Relaxed structures from a DFT study of an adlayer of acac on Al/Cu-terminated η2-CuAl(001) (axes b < c < a)

They can include metastable forms and reference structures, such as a clean host or a free molecule. Learned potentials proposed many of the starting structures, and made any amorphous part.

A slab (Al72C10Cu66H14O4), relaxed in rev-vdW-DF2 with the first 96 atoms held:
166
Lattice="12.7364 0 0 -3.9308 11.6078 0 0 0 32.5" pbc="T T F"
Al 2.988 1.012 6
Al 9.356 1.012 6
Cu 0.957 2.48 6.026
Cu 7.325 2.48 6.026
Al 1.677 4.881 6
Al 8.045 4.881 6
Cu -0.354 6.35 6.026
Cu 6.015 6.35 6.026
Al 0.367 8.75 6
Al 6.735 8.75 6
Cu -1.664 10.219 6.026
Cu 4.704 10.219 6.026
Al 0.236 0.08 6.053
Al 6.604 0.08 6.053
Al -1.074 3.949 6.053
Al 5.294 3.949 6.053
Al -2.385 7.819 6.053
Al 3.984 7.819 6.053
Cu 3.058 3.192 7.314
Cu 9.426 3.192 7.314
Cu 1.748 7.061 7.314
Cu 8.116 7.061 7.314
Cu 0.438 10.931 7.314
Cu 6.806 10.931 7.314
Cu 5.284 1.789 7.399
Cu 11.652 1.789 7.399
Cu 3.973 5.659 7.399
Cu 10.341 5.659 7.399
Cu 2.663 9.528 7.399
Cu 9.031 9.528 7.399
Al 0.909 2.464 8.638
Al 7.277 2.464 8.638
Al -0.401 6.334 8.638
Al 5.967 6.334 8.638
Al -1.711 10.203 8.638
Al 4.657 10.203 8.638
Al 3.487 1.181 8.86
Al 9.855 1.181 8.86
Al 2.177 5.05 8.86
Al 8.545 5.05 8.86
Al 0.866 8.919 8.86
Al 7.235 8.919 8.86
Al 4.754 3.767 9.083
Al 11.123 3.767 9.083
Al 3.444 7.636 9.083
Al 9.812 7.636 9.083
Al 2.134 11.505 9.083
Al 8.502 11.505 9.083
Cu 1.69 0.572 10.321
Cu 8.059 0.572 10.321
Cu 0.38 4.442 10.321
Cu 6.748 4.442 10.321
Cu -0.93 8.311 10.321
Cu 5.438 8.311 10.321
Cu 2.605 3.039 10.406
Cu 8.974 3.039 10.406
Cu 1.295 6.908 10.406
Cu 7.663 6.908 10.406
Cu -0.015 10.777 10.406
Cu 6.353 10.777 10.406
Al 3.986 1.35 11.72
Al 10.354 1.35 11.72
Al 0.37 2.282 11.668
Al 6.738 2.282 11.668
Cu 4.707 3.75 11.694
Cu 11.075 3.75 11.694
Al 2.676 5.219 11.72
Al 9.044 5.219 11.72
Al -0.941 6.151 11.668
Al 5.427 6.151 11.668
Cu 3.397 7.62 11.694
Cu 9.765 7.62 11.694
Al 1.366 9.088 11.72
Al 7.734 9.088 11.72
Al -2.251 10.02 11.668
Al 4.117 10.02 11.668
Cu 2.086 11.489 11.694
Cu 8.455 11.489 11.694
Cu 1.75 0.593 12.982
Cu 8.119 0.593 12.982
Cu 0.44 4.462 12.982
Cu 6.808 4.462 12.982
Cu -0.87 8.331 12.982
Cu 5.498 8.331 12.982
Cu 2.666 3.059 13.067
Cu 9.034 3.059 13.067
Cu 1.355 6.928 13.067
Cu 7.723 6.928 13.067
Cu 0.045 10.798 13.067
Cu 6.413 10.798 13.067
Al 4.659 3.734 14.305
Al 11.028 3.734 14.305
Al 3.349 7.604 14.305
Al 9.717 7.604 14.305
Al 2.039 11.473 14.305
Al 8.407 11.473 14.305
Al 7.222 2.446 14.544
Al -0.468 6.302 14.546
Al 5.912 6.316 14.54
Al 4.601 10.181 14.536
Al 0.887 2.449 14.597
Al -1.755 10.198 14.587
Al 3.454 1.163 14.727
Al 0.829 8.881 14.742
Al 7.197 8.909 14.74
Al 9.804 1.161 14.75
Al 8.497 5.033 14.756
Al 2.119 5.056 14.754
Cu 5.438 1.845 16.062
Cu 11.815 1.799 16.062
Cu 4.134 5.706 16.069
Cu 10.481 5.748 16.095
Cu 4.978 8.149 16.148
Cu -1.392 8.181 16.128
Cu 2.822 9.585 16.064
Cu 9.186 9.58 16.102
Cu 1.23 0.413 16.16
Cu 7.584 0.406 16.162
Cu -0.075 4.252 16.177
Cu 6.276 4.285 16.164
Al 3.937 3.486 17.133
Al 10.384 3.501 17.121
Al 2.685 7.377 17.137
Al 1.307 11.232 17.114
Cu 3.307 1.129 17.213
Cu 9.702 1.127 17.243
Cu 0.705 8.864 17.231
Cu 7.101 8.865 17.222
Al 7.704 2.605 17.303
Cu 2.012 4.994 17.252
Cu 8.403 4.991 17.252
Al 0.018 6.48 17.293
Al 6.468 6.503 17.27
Al 5.156 10.361 17.261
Al 9.176 7.436 17.479
Al -1.399 10.331 17.534
Al 7.865 11.273 17.453
Al 1.228 2.556 17.567
O 12.249 0.034 19.148
O 9.691 7.636 19.207
O 0.743 2.453 19.296
O -1.733 10.061 19.302
H 10.656 5.212 19.788
C -2.242 7.302 20.156
C -1.157 9.545 20.339
H 0.659 10.637 20.38
C 8.589 11.524 20.39
C 0.961 2.108 20.519
H 8.424 9.405 20.507
C 10.426 5.884 20.636
C -1.364 8.223 20.753
H 2.783 3.143 20.89
H 9.395 5.644 20.941
C 0.491 0.917 21.083
H 6.998 10.285 21.072
C 8.101 10.287 21.082
C -0.189 10.431 21.06
C 1.773 3.075 21.331
H 1.334 4.082 21.254
H -0.664 11.401 21.271
H -1.618 5.681 21.462
H -0.789 7.876 21.611
H 0.191 9.985 21.987
H 0.692 0.749 22.141
H 8.454 10.215 22.117
H 1.855 2.782 22.384

A slab (Al72C10Cu66H14O4), relaxed in rev-vdW-DF2 with the first 96 atoms held:
166
Lattice="12.7364 0 0 -3.9308 11.6078 0 0 0 32.5" pbc="T T F"
Al 2.988 1.012 6
Al 9.356 1.012 6
Cu 0.957 2.48 6.026
Cu 7.325 2.48 6.026
Al 1.677 4.881 6
Al 8.045 4.881 6
Cu -0.354 6.35 6.026
Cu 6.015 6.35 6.026
Al 0.367 8.75 6
Al 6.735 8.75 6
Cu -1.664 10.219 6.026
Cu 4.704 10.219 6.026
Al 0.236 0.08 6.053
Al 6.604 0.08 6.053
Al -1.074 3.949 6.053
Al 5.294 3.949 6.053
Al -2.385 7.819 6.053
Al 3.984 7.819 6.053
Cu 3.058 3.192 7.314
Cu 9.426 3.192 7.314
Cu 1.748 7.061 7.314
Cu 8.116 7.061 7.314
Cu 0.438 10.931 7.314
Cu 6.806 10.931 7.314
Cu 5.284 1.789 7.399
Cu 11.652 1.789 7.399
Cu 3.973 5.659 7.399
Cu 10.341 5.659 7.399
Cu 2.663 9.528 7.399
Cu 9.031 9.528 7.399
Al 0.909 2.464 8.638
Al 7.277 2.464 8.638
Al -0.401 6.334 8.638
Al 5.967 6.334 8.638
Al -1.711 10.203 8.638
Al 4.657 10.203 8.638
Al 3.487 1.181 8.86
Al 9.855 1.181 8.86
Al 2.177 5.05 8.86
Al 8.545 5.05 8.86
Al 0.866 8.919 8.86
Al 7.235 8.919 8.86
Al 4.754 3.767 9.083
Al 11.123 3.767 9.083
Al 3.444 7.636 9.083
Al 9.812 7.636 9.083
Al 2.134 11.505 9.083
Al 8.502 11.505 9.083
Cu 1.69 0.572 10.321
Cu 8.059 0.572 10.321
Cu 0.38 4.442 10.321
Cu 6.748 4.442 10.321
Cu -0.93 8.311 10.321
Cu 5.438 8.311 10.321
Cu 2.605 3.039 10.406
Cu 8.974 3.039 10.406
Cu 1.295 6.908 10.406
Cu 7.663 6.908 10.406
Cu -0.015 10.777 10.406
Cu 6.353 10.777 10.406
Al 3.986 1.35 11.72
Al 10.354 1.35 11.72
Al 0.37 2.282 11.668
Al 6.738 2.282 11.668
Cu 4.707 3.75 11.694
Cu 11.075 3.75 11.694
Al 2.676 5.219 11.72
Al 9.044 5.219 11.72
Al -0.941 6.151 11.668
Al 5.427 6.151 11.668
Cu 3.397 7.62 11.694
Cu 9.765 7.62 11.694
Al 1.366 9.088 11.72
Al 7.734 9.088 11.72
Al -2.251 10.02 11.668
Al 4.117 10.02 11.668
Cu 2.086 11.489 11.694
Cu 8.455 11.489 11.694
Cu 1.75 0.593 12.982
Cu 8.119 0.593 12.982
Cu 0.44 4.462 12.982
Cu 6.808 4.462 12.982
Cu -0.87 8.331 12.982
Cu 5.498 8.331 12.982
Cu 2.666 3.059 13.067
Cu 9.034 3.059 13.067
Cu 1.355 6.928 13.067
Cu 7.723 6.928 13.067
Cu 0.045 10.798 13.067
Cu 6.413 10.798 13.067
Al 4.659 3.734 14.305
Al 11.028 3.734 14.305
Al 3.349 7.604 14.305
Al 9.717 7.604 14.305
Al 2.039 11.473 14.305
Al 8.407 11.473 14.305
Al 0.847 2.441 14.542
Al 7.241 2.466 14.595
Al -0.431 6.318 14.597
Al 5.901 6.307 14.552
Al -1.735 10.202 14.605
Al 4.641 10.185 14.591
Al 9.837 1.177 14.69
Al 0.852 8.912 14.676
Al 3.424 1.178 14.752
Al 2.118 5.008 14.773
Al 8.476 5.052 14.76
Al 7.183 8.873 14.758
Cu 11.824 1.846 16.045
Cu 2.817 9.619 16.046
Cu 7.605 0.423 16.098
Cu 5.434 1.796 16.069
Cu 4.12 5.71 16.067
Cu 10.465 5.742 16.072
Cu -1.389 8.16 16.104
Cu 9.178 9.537 16.067
Cu 1.212 0.347 16.221
Cu 6.269 4.228 16.227
Cu -0.131 4.329 16.227
Cu 4.934 8.182 16.219
Cu 9.711 1.129 17.14
Al 3.938 3.476 17.076
Al 10.299 3.49 17.09
Al 2.609 7.37 17.081
Cu 0.718 8.909 17.117
Al 7.678 11.218 17.086
Cu 3.315 1.067 17.248
Al 1.308 2.588 17.307
Cu 1.979 5.006 17.282
Cu 8.365 4.981 17.264
Al 6.411 6.483 17.297
Cu 7.049 8.863 17.262
Al 9.113 7.401 17.398
Al 1.424 11.258 17.398
Al -0.072 6.542 17.548
Al 4.977 10.381 17.547
Al 7.648 2.516 17.551
Al -1.312 10.259 17.561
O 7.191 1.925 19.225
O -0.785 6.734 19.226
O -1.808 9.692 19.235
O 4.245 10.541 19.219
C 3.024 10.425 19.642
C 6.145 1.29 19.655
H 4.937 3.064 19.724
H 10.866 4.45 19.718
C -2.002 6.591 19.655
C 9.747 7.625 19.675
H 3.131 8.282 19.715
C -2.85 9.047 19.664
C 2.057 11.478 19.667
H 8.673 10.815 19.751
H 8.809 7.299 20.133
H 1.113 11.165 20.123
C 5.082 2.132 20.297
C 10.41 5.274 20.293
H 1.575 8.947 20.324
C 2.659 9.111 20.268
C 8.82 9.878 20.313
H 4.123 1.609 20.4
H 9.332 5.097 20.395
H 7.861 9.352 20.407
H 5.436 2.432 21.301
H 10.874 5.252 21.296
H 3.077 9.085 21.291
H 9.17 10.167 21.321

A slab (Al72C10Cu66H14O4), relaxed in rev-vdW-DF2 with the first 96 atoms held:
166
Lattice="12.7364 0 0 -3.9308 11.6078 0 0 0 32.5" pbc="T T F"
Al 2.988 1.012 6
Al 9.356 1.012 6
Cu 0.957 2.48 6.026
Cu 7.325 2.48 6.026
Al 1.677 4.881 6
Al 8.045 4.881 6
Cu -0.354 6.35 6.026
Cu 6.015 6.35 6.026
Al 0.367 8.75 6
Al 6.735 8.75 6
Cu -1.664 10.219 6.026
Cu 4.704 10.219 6.026
Al 0.236 0.08 6.053
Al 6.604 0.08 6.053
Al -1.074 3.949 6.053
Al 5.294 3.949 6.053
Al -2.385 7.819 6.053
Al 3.984 7.819 6.053
Cu 3.058 3.192 7.314
Cu 9.426 3.192 7.314
Cu 1.748 7.061 7.314
Cu 8.116 7.061 7.314
Cu 0.438 10.931 7.314
Cu 6.806 10.931 7.314
Cu 5.284 1.789 7.399
Cu 11.652 1.789 7.399
Cu 3.973 5.659 7.399
Cu 10.341 5.659 7.399
Cu 2.663 9.528 7.399
Cu 9.031 9.528 7.399
Al 0.909 2.464 8.638
Al 7.277 2.464 8.638
Al -0.401 6.334 8.638
Al 5.967 6.334 8.638
Al -1.711 10.203 8.638
Al 4.657 10.203 8.638
Al 3.487 1.181 8.86
Al 9.855 1.181 8.86
Al 2.177 5.05 8.86
Al 8.545 5.05 8.86
Al 0.866 8.919 8.86
Al 7.235 8.919 8.86
Al 4.754 3.767 9.083
Al 11.123 3.767 9.083
Al 3.444 7.636 9.083
Al 9.812 7.636 9.083
Al 2.134 11.505 9.083
Al 8.502 11.505 9.083
Cu 1.69 0.572 10.321
Cu 8.059 0.572 10.321
Cu 0.38 4.442 10.321
Cu 6.748 4.442 10.321
Cu -0.93 8.311 10.321
Cu 5.438 8.311 10.321
Cu 2.605 3.039 10.406
Cu 8.974 3.039 10.406
Cu 1.295 6.908 10.406
Cu 7.663 6.908 10.406
Cu -0.015 10.777 10.406
Cu 6.353 10.777 10.406
Al 3.986 1.35 11.72
Al 10.354 1.35 11.72
Al 0.37 2.282 11.668
Al 6.738 2.282 11.668
Cu 4.707 3.75 11.694
Cu 11.075 3.75 11.694
Al 2.676 5.219 11.72
Al 9.044 5.219 11.72
Al -0.941 6.151 11.668
Al 5.427 6.151 11.668
Cu 3.397 7.62 11.694
Cu 9.765 7.62 11.694
Al 1.366 9.088 11.72
Al 7.734 9.088 11.72
Al -2.251 10.02 11.668
Al 4.117 10.02 11.668
Cu 2.086 11.489 11.694
Cu 8.455 11.489 11.694
Cu 1.75 0.593 12.982
Cu 8.119 0.593 12.982
Cu 0.44 4.462 12.982
Cu 6.808 4.462 12.982
Cu -0.87 8.331 12.982
Cu 5.498 8.331 12.982
Cu 2.666 3.059 13.067
Cu 9.034 3.059 13.067
Cu 1.355 6.928 13.067
Cu 7.723 6.928 13.067
Cu 0.045 10.798 13.067
Cu 6.413 10.798 13.067
Al 4.659 3.734 14.305
Al 11.028 3.734 14.305
Al 3.349 7.604 14.305
Al 9.717 7.604 14.305
Al 2.039 11.473 14.305
Al 8.407 11.473 14.305
Al 7.222 2.447 14.544
Al -0.471 6.301 14.541
Al 5.911 6.315 14.539
Al 4.594 10.178 14.527
Al 0.885 2.448 14.596
Al -1.76 10.2 14.583
Al 3.455 1.164 14.729
Al 0.833 8.881 14.743
Al 7.196 8.911 14.739
Al 9.807 1.16 14.751
Al 8.497 5.036 14.757
Al 2.117 5.057 14.755
Cu 5.442 1.845 16.063
Cu 11.817 1.798 16.07
Cu 4.132 5.706 16.067
Cu 10.479 5.756 16.098
Cu -1.386 8.185 16.117
Cu 4.986 8.15 16.147
Cu 2.826 9.587 16.063
Cu 9.186 9.577 16.092
Cu 1.234 0.413 16.166
Cu 7.592 0.409 16.161
Cu -0.076 4.257 16.172
Cu 6.275 4.285 16.168
Al 3.944 3.49 17.143
Al 10.375 3.507 17.119
Al 2.69 7.379 17.138
Al 1.331 11.239 17.14
Cu 3.321 1.13 17.217
Cu 9.715 1.129 17.247
Cu 0.717 8.867 17.236
Cu 7.118 8.862 17.226
Al 5.179 10.367 17.235
Al 7.708 2.606 17.306
Cu 2.01 4.996 17.255
Cu 8.402 4.994 17.252
Al 0.009 6.488 17.285
Al 6.475 6.506 17.263
Al 1.254 2.558 17.547
Al 9.211 7.444 17.514
Al -1.357 10.339 17.5
Al 7.91 11.277 17.486
O -1.886 9.878 19.144
O 0.66 2.303 19.237
O 9.627 7.45 19.269
O 8.21 11.435 19.282
H -0.423 4.689 19.817
C -0.178 2.605 20.169
C 11.548 0.323 20.318
C -2.119 9.971 20.398
H 5.899 10.687 20.384
C 9.5 7.747 20.514
H 1.928 0.484 20.553
C 11.693 1.655 20.732
C -0.166 4.02 20.66
H 0.852 4.302 20.97
H 7.773 6.589 20.976
C -2.775 8.938 21.091
C 6.717 10.993 21.063
C -1.638 11.206 21.097
H -0.536 11.238 21.052
H 9.299 5.737 21.217
H 7.273 10.076 21.311
C 8.804 6.712 21.351
H -0.869 4.187 21.486
H 11.093 1.975 21.584
H 6.293 11.437 21.971
H -1.957 11.248 22.146
H -2.924 9.066 22.162
H 8.777 6.973 22.416

A slab (Al72C15Cu66H21O6), relaxed in rev-vdW-DF2 with the first 96 atoms held:
180
Lattice="12.7364 0 0 -3.9308 11.6078 0 0 0 32.5" pbc="T T F"
Al 2.988 1.012 6
Al 9.356 1.012 6
Cu 0.957 2.48 6.026
Cu 7.325 2.48 6.026
Al 1.677 4.881 6
Al 8.045 4.881 6
Cu -0.354 6.35 6.026
Cu 6.015 6.35 6.026
Al 0.367 8.75 6
Al 6.735 8.75 6
Cu -1.664 10.219 6.026
Cu 4.704 10.219 6.026
Al 0.236 0.08 6.053
Al 6.604 0.08 6.053
Al -1.074 3.949 6.053
Al 5.294 3.949 6.053
Al -2.385 7.819 6.053
Al 3.984 7.819 6.053
Cu 3.058 3.192 7.314
Cu 9.426 3.192 7.314
Cu 1.748 7.061 7.314
Cu 8.116 7.061 7.314
Cu 0.438 10.931 7.314
Cu 6.806 10.931 7.314
Cu 5.284 1.789 7.399
Cu 11.652 1.789 7.399
Cu 3.973 5.659 7.399
Cu 10.341 5.659 7.399
Cu 2.663 9.528 7.399
Cu 9.031 9.528 7.399
Al 0.909 2.464 8.638
Al 7.277 2.464 8.638
Al -0.401 6.334 8.638
Al 5.967 6.334 8.638
Al -1.711 10.203 8.638
Al 4.657 10.203 8.638
Al 3.487 1.181 8.86
Al 9.855 1.181 8.86
Al 2.177 5.05 8.86
Al 8.545 5.05 8.86
Al 0.866 8.919 8.86
Al 7.235 8.919 8.86
Al 4.754 3.767 9.083
Al 11.123 3.767 9.083
Al 3.444 7.636 9.083
Al 9.812 7.636 9.083
Al 2.134 11.505 9.083
Al 8.502 11.505 9.083
Cu 1.69 0.572 10.321
Cu 8.059 0.572 10.321
Cu 0.38 4.442 10.321
Cu 6.748 4.442 10.321
Cu -0.93 8.311 10.321
Cu 5.438 8.311 10.321
Cu 2.605 3.039 10.406
Cu 8.974 3.039 10.406
Cu 1.295 6.908 10.406
Cu 7.663 6.908 10.406
Cu -0.015 10.777 10.406
Cu 6.353 10.777 10.406
Al 3.986 1.35 11.72
Al 10.354 1.35 11.72
Al 0.37 2.282 11.668
Al 6.738 2.282 11.668
Cu 4.707 3.75 11.694
Cu 11.075 3.75 11.694
Al 2.676 5.219 11.72
Al 9.044 5.219 11.72
Al -0.941 6.151 11.668
Al 5.427 6.151 11.668
Cu 3.397 7.62 11.694
Cu 9.765 7.62 11.694
Al 1.366 9.088 11.72
Al 7.734 9.088 11.72
Al -2.251 10.02 11.668
Al 4.117 10.02 11.668
Cu 2.086 11.489 11.694
Cu 8.455 11.489 11.694
Cu 1.75 0.593 12.982
Cu 8.119 0.593 12.982
Cu 0.44 4.462 12.982
Cu 6.808 4.462 12.982
Cu -0.87 8.331 12.982
Cu 5.498 8.331 12.982
Cu 2.666 3.059 13.067
Cu 9.034 3.059 13.067
Cu 1.355 6.928 13.067
Cu 7.723 6.928 13.067
Cu 0.045 10.798 13.067
Cu 6.413 10.798 13.067
Al 4.659 3.734 14.305
Al 11.028 3.734 14.305
Al 3.349 7.604 14.305
Al 9.717 7.604 14.305
Al 2.039 11.473 14.305
Al 8.407 11.473 14.305
Al 0.853 2.443 14.534
Al -0.457 6.313 14.534
Al -1.768 10.182 14.534
Al 7.237 2.456 14.595
Al 5.926 6.325 14.595
Al 4.616 10.194 14.595
Al 3.451 1.166 14.735
Al 9.818 1.17 14.722
Al 2.141 5.035 14.735
Al 8.508 5.039 14.723
Al 0.83 8.904 14.736
Al 7.197 8.909 14.723
Cu 5.439 1.835 16.098
Cu 11.812 1.845 16.054
Cu 4.128 5.704 16.098
Cu 10.501 5.715 16.054
Cu 2.818 9.573 16.099
Cu 9.191 9.584 16.054
Cu 1.22 0.411 16.151
Cu 7.596 0.419 16.156
Cu -0.089 4.281 16.151
Cu 6.286 4.288 16.156
Cu -1.4 8.15 16.151
Cu 4.976 8.158 16.157
Al 10.308 3.494 17.119
Al 8.998 7.363 17.119
Al 7.688 11.232 17.119
Cu 3.351 1.133 17.212
Cu 9.687 1.13 17.202
Cu 2.041 5.002 17.213
Cu 8.377 4.999 17.203
Cu 0.731 8.872 17.213
Cu 7.066 8.869 17.203
Al 1.412 2.632 17.25
Al 0.102 6.502 17.25
Al -1.208 10.371 17.251
Al 7.615 2.576 17.528
Al 4.136 3.547 17.482
Al 6.305 6.445 17.528
Al 2.827 7.417 17.483
Al 4.995 10.315 17.527
Al 1.516 11.286 17.483
O 7.021 2.583 19.226
O 4.471 3.564 19.239
O 5.708 6.453 19.225
O 3.157 7.436 19.241
O 4.394 10.327 19.223
O 1.845 11.312 19.241
C 7.086 3.078 20.416
C 5.774 6.948 20.414
C 4.461 10.817 20.414
C 4.687 3.741 20.489
H 9.072 3.828 20.472
C 3.375 7.611 20.491
H 7.761 7.699 20.469
C 2.062 11.48 20.492
H 6.446 11.57 20.472
H 4.248 1.058 20.82
H 2.94 4.926 20.807
H 1.628 8.796 20.815
H 8.926 2.142 20.984
H 7.615 6.013 20.98
C 7.131 6.999 21.05
H 6.304 9.881 20.975
C 5.818 10.866 21.05
C 8.442 3.128 21.053
C 5.952 3.565 21.078
C 4.641 7.436 21.077
C 3.327 11.301 21.079
C 4.797 0.246 21.319
C 3.49 4.119 21.313
C 2.179 7.987 21.318
H 2.806 3.254 21.364
H 1.495 7.121 21.366
H 0.18 10.989 21.363
H 8.406 3.457 22.099
H 6.059 3.844 22.126
H 7.097 7.328 22.096
H 4.749 7.714 22.126
H 5.783 11.19 22.098
H 3.435 11.575 22.129
H 5.065 0.542 22.341
H 3.757 4.424 22.332
H 2.448 8.289 22.338

A slab (Al72C15Cu66H21O6), relaxed in rev-vdW-DF2 with the first 96 atoms held:
180
Lattice="12.7364 0 0 -3.9308 11.6078 0 0 0 32.5" pbc="T T F"
Al 2.988 1.012 6
Al 9.356 1.012 6
Cu 0.957 2.48 6.026
Cu 7.325 2.48 6.026
Al 1.677 4.881 6
Al 8.045 4.881 6
Cu -0.354 6.35 6.026
Cu 6.015 6.35 6.026
Al 0.367 8.75 6
Al 6.735 8.75 6
Cu -1.664 10.219 6.026
Cu 4.704 10.219 6.026
Al 0.236 0.08 6.053
Al 6.604 0.08 6.053
Al -1.074 3.949 6.053
Al 5.294 3.949 6.053
Al -2.385 7.819 6.053
Al 3.984 7.819 6.053
Cu 3.058 3.192 7.314
Cu 9.426 3.192 7.314
Cu 1.748 7.061 7.314
Cu 8.116 7.061 7.314
Cu 0.438 10.931 7.314
Cu 6.806 10.931 7.314
Cu 5.284 1.789 7.399
Cu 11.652 1.789 7.399
Cu 3.973 5.659 7.399
Cu 10.341 5.659 7.399
Cu 2.663 9.528 7.399
Cu 9.031 9.528 7.399
Al 0.909 2.464 8.638
Al 7.277 2.464 8.638
Al -0.401 6.334 8.638
Al 5.967 6.334 8.638
Al -1.711 10.203 8.638
Al 4.657 10.203 8.638
Al 3.487 1.181 8.86
Al 9.855 1.181 8.86
Al 2.177 5.05 8.86
Al 8.545 5.05 8.86
Al 0.866 8.919 8.86
Al 7.235 8.919 8.86
Al 4.754 3.767 9.083
Al 11.123 3.767 9.083
Al 3.444 7.636 9.083
Al 9.812 7.636 9.083
Al 2.134 11.505 9.083
Al 8.502 11.505 9.083
Cu 1.69 0.572 10.321
Cu 8.059 0.572 10.321
Cu 0.38 4.442 10.321
Cu 6.748 4.442 10.321
Cu -0.93 8.311 10.321
Cu 5.438 8.311 10.321
Cu 2.605 3.039 10.406
Cu 8.974 3.039 10.406
Cu 1.295 6.908 10.406
Cu 7.663 6.908 10.406
Cu -0.015 10.777 10.406
Cu 6.353 10.777 10.406
Al 3.986 1.35 11.72
Al 10.354 1.35 11.72
Al 0.37 2.282 11.668
Al 6.738 2.282 11.668
Cu 4.707 3.75 11.694
Cu 11.075 3.75 11.694
Al 2.676 5.219 11.72
Al 9.044 5.219 11.72
Al -0.941 6.151 11.668
Al 5.427 6.151 11.668
Cu 3.397 7.62 11.694
Cu 9.765 7.62 11.694
Al 1.366 9.088 11.72
Al 7.734 9.088 11.72
Al -2.251 10.02 11.668
Al 4.117 10.02 11.668
Cu 2.086 11.489 11.694
Cu 8.455 11.489 11.694
Cu 1.75 0.593 12.982
Cu 8.119 0.593 12.982
Cu 0.44 4.462 12.982
Cu 6.808 4.462 12.982
Cu -0.87 8.331 12.982
Cu 5.498 8.331 12.982
Cu 2.666 3.059 13.067
Cu 9.034 3.059 13.067
Cu 1.355 6.928 13.067
Cu 7.723 6.928 13.067
Cu 0.045 10.798 13.067
Cu 6.413 10.798 13.067
Al 4.659 3.734 14.305
Al 11.028 3.734 14.305
Al 3.349 7.604 14.305
Al 9.717 7.604 14.305
Al 2.039 11.473 14.305
Al 8.407 11.473 14.305
Al -0.458 6.308 14.542
Al -1.775 10.184 14.543
Al 4.586 10.166 14.538
Al 0.88 2.46 14.585
Al 7.237 2.457 14.579
Al 5.953 6.331 14.604
Al 9.822 1.143 14.732
Al 3.473 1.151 14.708
Al 8.516 5.031 14.725
Al 2.133 5.059 14.72
Al 7.186 8.933 14.74
Al 0.817 8.904 14.759
Cu 4.14 5.672 16.05
Cu 1.238 0.436 16.112
Cu 7.609 0.442 16.117
Cu 5.446 1.845 16.082
Cu 11.813 1.804 16.055
Cu 6.292 4.287 16.148
Cu 10.498 5.715 16.064
Cu 2.805 9.618 16.094
Cu 9.176 9.615 16.088
Cu -0.091 4.25 16.17
Cu 4.98 8.121 16.187
Cu -1.404 8.163 16.157
Al 10.301 3.479 17.099
Al 2.697 7.365 17.113
Al 9.006 7.373 17.134
Cu 3.347 1.14 17.169
Cu 9.713 1.122 17.221
Cu 2.023 4.978 17.189
Cu 8.368 5.008 17.21
Cu 7.08 8.861 17.219
Al 5.149 10.373 17.246
Al 0.033 6.469 17.284
Cu 0.717 8.873 17.255
Al -1.235 10.392 17.272
Al 4.069 3.513 17.412
Al 1.323 2.585 17.49
Al 7.594 2.588 17.524
Al 1.493 11.315 17.458
Al 7.901 11.295 17.483
Al 6.28 6.418 17.593
O 0.699 2.246 19.149
O 4.6 3.955 19.072
O 2.05 11.6 19.164
O 7.24 2.454 19.3
O 5.839 6.369 19.341
O 8.313 11.351 19.257
H 3.194 9.221 19.737
H -0.424 4.581 19.888
C 2.833 11.282 20.135
C -0.026 2.51 20.177
C 4.705 3.833 20.338
C 11.808 0.192 20.386
C 7.724 1.966 20.394
H 4.635 1.712 20.496
H 9.4 3.249 20.62
C 5.844 6.037 20.585
C 2.835 9.848 20.575
H 3.08 2.507 20.737
C -0.018 3.923 20.679
H 6.285 10.422 20.657
C 7.559 0.631 20.789
C 11.96 1.514 20.823
H 1.017 4.261 20.848
H 1.804 9.517 20.781
C 4.157 2.587 20.965
C 5.308 4.851 21.102
C 8.532 2.921 21.221
H 7.522 7.211 21.184
C 7.151 10.797 21.232
H 7.93 3.82 21.425
H 5.96 8.005 21.409
H 7.809 9.933 21.414
C 6.481 7.04 21.506
H 3.467 9.677 21.455
H -0.607 4.049 21.596
H 8.084 0.311 21.69
H 11.479 1.786 21.762
H 4.308 2.559 22.052
H 8.88 2.48 22.163
H 5.364 4.706 22.181
H 6.812 11.21 22.191
H 6.468 6.721 22.556
